DFT results

r2SCAN + Landauer transport predicts that Ti segregated to the Σ3 (111)[11̄0] symmetric tilt GB in body-centred cubic Mo (dopant on Mo site, 5.82 dopant atoms/nm²) (remark: this method missed its lab check on pure metals' clean boundaries; the solute hardly binds there; the solute's site lies off the boundary plane; the functionals differ widely on the added resistance; may not be converged) has a specific resistance added to the clean boundary's of 0.122 fΩ m², a specific resistance of 0.909 fΩ m², a mean electron reflection probability of 52.4 % and a Landauer conductance per area of 0.5766 ×10¹⁵ S/m².

LDA + Landauer transport predicts that Co solute at the (101̄2)[12̄10] STGB in hcp Ru (dopant on Ru site, 5.84 dopant atoms/nm²) (remark: the same calculation in r2SCAN missed its lab check on pure metals' clean boundaries; what a magnetic solute adds depends strongly on the functional; the functionals differ on the solute's moment; may not be converged) has a specific resistance added to the clean boundary's of -0.059 fΩ m², a specific resistance of 0.480 fΩ m², a mean electron reflection probability of 45.5 % and a Landauer conductance per area of 0.9484 ×10¹⁵ S/m².

PBEsol + Landauer transport gives C at the Σ9 (111)/(-1-15)[1-10] asymmetric tilt grain boundary in fcc Cu (interstitial, 1.0 solute atoms/nm²) (remark: the same calculation in r2SCAN missed its lab check on pure metals' clean boundaries; a lower structure may exist; may not be converged) a specific resistance added to the clean boundary's of 0.092 fΩ m², a specific resistance of 0.235 fΩ m², a mean electron reflection probability (incident from the (111) grain) of 20.3 %, a mean electron reflection probability (incident from the (-1-15) grain) of 21.5 % and a Landauer conductance per area of 0.8887 ×10¹⁵ S/m².